[mBEEF] (101) HfMoSi4 surface (P4/mmm), 12.0 Å thick film: density of states within about 0.2 eV of the Fermi level = 0.438 states/eV per atom
[N12] YIr2P2, (100)-cut slab, approximately 8 Å thick, indexed in the ordered unit cell, with Co on the outermost Ir sites: density of states within about 0.2 eV of the Fermi level = 0.617 states/eV per atom